Computed values

At the LDA level, YNiCu (Pmma) (remark: without LO-TO splitting) shows a maximum zone-center phonon frequency (no LO-TO splitting) of 275 cm^-1. According to PET-OMAD-S (machine-learned potential), PbN₃Cl (P2₁/m) (remark: without LO-TO splitting) has a maximum zone-center phonon frequency (no LO-TO splitting) of 2094 cm^-1. At the PET-OMat-S (machine-learned potential) level, Ba₃Cd₂P₄ (C2/m) (remark: without LO-TO splitting) shows a maximum zone-center phonon frequency (no LO-TO splitting) of 328 cm^-1. At the HSE06+D3(BJ) level, C2H5N7O4 (P21/c) (at 1 GPa) (remark: doubtful: the cell isn't fully relaxed; without LO-TO splitting) shows a maximum zone-center phonon frequency (no LO-TO splitting) of 3465 cm^-1. According to HSE06, HfNbZn₆ (P4/mmm) (remark: without LO-TO splitting) has a maximum zone-center phonon frequency (no LO-TO splitting) of 227 cm^-1. According to MACE-MPA-0 (machine-learned potential), Co₆InO₈ (Fm-3m) (remark: without LO-TO splitting) has a maximum zone-center phonon frequency (no LO-TO splitting) of 430 cm^-1. According to r2SCAN, Cu₂SnSTe₂ (P3m1) (remark: without LO-TO splitting) has a maximum zone-center phonon frequency (no LO-TO splitting) of 200 cm^-1. According to PBEsol, GaB3P2Sb2 (Amm2) (remark: without LO-TO splitting) has a maximum zone-center phonon frequency (no LO-TO splitting) of 643 cm^-1.